Computed values

We ran a learned potential, on a structure that it relaxed and DFT didn't on hexagonal WC (space group P6̄m2, hexagonal) (partner: Ni(001), face: (0 0 1)) and found that its work of adhesion to Ni(001) by a learned potential, on a structure that it relaxed and DFT didn't is 6.64 J/m² and its wetting ratio with Ni(001) by a learned potential, on a structure that it relaxed and DFT didn't is 1.24.